Computed values

PBEsol run on Ti6Nb2VZn3 (Cmmm), -1.2% biaxial strain in the (001) plane finished: DOS within ~0.4 eV of EF = 1.248 states/eV per atom, total energy per atom referenced to zero strain = 2.004 meV/atom, mean biaxial stress (tension positive) = -1.943 GPa
HSE06 run on C15 TaCo2 finished: DOS within ~0.4 eV of EF = 0.595 states/eV per atom, DOS spin polarization near EF = -21.68 %, maximum site-projected spin moment = 2.256 μB
HSE06 run on ordered Ge0.5Si0.5NbSb (#115) finished: DOS within ~0.4 eV of EF = 0.167 states/eV per atom
r2SCAN run on MgTi2O4 spinel (#227), +3% biaxial strain in the (110) plane, other dimensions held finished: DOS within ~0.4 eV of EF = 0.659 states/eV per atom, total energy per atom referenced to zero strain = 23.85 meV/atom, mean biaxial stress (tension positive) = 11.08 GPa
HSE12s run on TaMo5 (#10) finished: DOS within ~0.4 eV of EF = 0.404 states/eV per atom
HLE17 run on N2Te3O (Cc) finished: DOS within ~0.4 eV of EF = 0.244 states/eV per atom
r²SCAN+SOC run on CaZn2Ge2 (#69) finished: DOS within ~0.4 eV of EF = 0.239 states/eV per atom
PBEsol run on Y4Zr4PbSb3 (#107) finished: DOS within ~0.4 eV of EF = 0.840 states/eV per atom, Γ-point frequency of the computational cell's topmost phonon branch = 231.5 cm^-1, mixing enthalpy with respect to P4/nmm YZrPb and P4/nmm YZrSb = 1.348 meV/atom
PBEsol run on SrN (#12) finished: DOS within ~0.4 eV of EF = 0.479 states/eV per atom
r²SCAN+D3(BJ) run on NbSeS4 (#15) finished: DOS within ~0.4 eV of EF = 0.312 states/eV per atom, Γ-point frequency of the computational cell's topmost phonon branch = 421.9 cm^-1
optB86b-vdW run on ordered WTiS3.5Se0.5 (#156), +3% biaxial strain in the (0001) plane, other dimensions held finished: DOS within ~0.4 eV of EF = 0.325 states/eV per atom
TPSS run on paramontroseite VO2, +5.4% shear strain between [001] and [100] finished: DOS within ~0.4 eV of EF = 0.465 states/eV per atom, DOS spin polarization near EF = 97.23 %, maximum site-projected spin moment = 1.047 μB